formula  symmetry  method  average nearest-neighbor distance around Cl (CN = 9) [Å]
orthorhombic ordered Li4OBr0.5Cl1.5  Amm2  HSE06  2.715